Calculated properties

DFT-HSE06 predicts that interstitial Li in ferroelectric LiNbO3 in R3c (remark: further charges may be stable) has an emission width at 300 K (hole capture at charge 0) of 0.58 eV.